Simulation summary

With rev-vdW-DF2, we obtain for the band of the O-H stretch of hydrogen-bonded OH bonded to two Al (the higher in wavenumber of 2 such; one mode per cell) at the reacting site before the step O-SiMe3* + Al2Me6 → O-Al2Me5* + SiMe4 (earlier: SiMe3(NMe2) binds at O-H and loses NMe2 as HNMe2) on hydroxyl-terminated α-Al₂O₃(0001) (15.3 μ-OH/nm²) (cell covering 1.4 square nanometres) (remark: not checked against measurements) an infrared intensity (per cell, field normal to the surface) of 130 km/mol.

Calculations on the reaction La-O + NH3 → La-NH2 + H-O of one molecule with one La-O bond in La₂Si₂O₇ in the amorphous state (lowest located in a site search for this bond type) with r2SCAN+rVV10 (remark: this method missed its lab check on reaction energies; a learned potential made the glass; the search is unsure in glasses with a metal; the attacked bond doesn't fully break) yield a reaction energy (from the free gas and the empty glass, negative if favourable) of -0.49 eV.

Calculations on H loss from cyclo[CH₂CH₂CH₂CH₂CH]* to the surface, giving cyclo[CH₂CH₂CH₂CHCH]* + H*, on Cu(111) with harmonic transition-state theory on RPBE//rev-vdW-DF2 yield a log10 of the forward rate constant in s⁻¹ (200 °C) of 7.1, a log10 of the forward rate constant in s⁻¹ (300 °C) of 8.1, a log10 of the forward rate constant in s⁻¹ (400 °C) of 8.9 and a log10 of the backward rate constant in s⁻¹ (300 °C, per site at unit coverages) of 5.9.

Calculations on an In atom (bonded to 5 O; 3.13 Å from the defect) at an O vacancy (charge 0; the missing O was bonded to 2 In and 2 Zn; nearest metals Zn at 1.4 Å, In at 1.8 Å, Zn at 2.3 Å, In at 3.1 Å and Zn at 3.2 Å) in non-crystalline In–Ga–Zn oxide with [In]:[Ga]:[Zn] = 1:3:2 with r2SCAN meta-GGA (remark: such values missed their lab check, which had only other elements; a learned potential made the glass; the sign means little, as η is near 1) yield a quadrupole coupling C_Q of ¹¹⁵In of 234 MHz and a field-gradient asymmetry η of 0.94.

Calculations on a hafnium-on-silicon substitution complexed with an arsenic-on-silicon substitution in alpha-quartz SiO₂ (space group No. 154) (charge 0, spin 1/2, about C1 symmetry, nucleus: O with 2 Si at 1.62 to 1.63 Å, 4.23 Å from the atom with the most spin) with PBEsol on HSE06 geometries (remark: this charge is never the stable one) yield an isotropic ¹⁷O hyperfine coupling a of -3.53 MHz, an axial ¹⁷O hyperfine coupling b (A∥ = a + 2b) of -3.35 MHz, a quadrupole coupling eQVzz/h of ¹⁷O of -4.83 MHz and a net spin on the atom (in its Voronoi cell) of 0.019 electrons.

With rev-vdW-DF2, we obtain for subsurface interstitial F under the Co/Si-terminated CoSi2(110) surface (the most weakly bound atom of an adsorbed layer of 4.9 F atoms/nm² (4 per cell), with the others left on the surface, most stable site up to 2.15 Å deep) (remark: this method missed its lab check on pure metals; metastable, as a structure with a displaced host atom lies over 1 eV lower) an energy relative to F on the surface of 3.55 eV.

Calculations on the transition state of the gas-phase protolysis Sn(N(CH3)2)4 + CH3OH → Sn(N(CH3)2)3(CH3O) + HN(CH3)2 (singlet-state reaction) with ωB97X-D3(BJ) yield a H-N distance (forming bond) of 1.27 Å and a H-N Mayer bond order (forming bond) of 0.45.

Calculations on the reaction RuCl2(CO)3* → RuCl2(CO)2* + CO* on Al-terminated RuAl(100) precovered with 13.0 H per nm² (1.07 nm² cell) with r2SCAN+rVV10//rev-vdW-DF2 (remark: the same calculation in rev-vdW-DF2 missed its lab check on clean surfaces' barriers; the layer rearranges into a higher form than its reference, and a lower one may exist; it may split as it lands; the barrier may be too high, as the path starts above the reactants' lowest state) yield an activation barrier from the adsorbed reactant of 0.79 eV.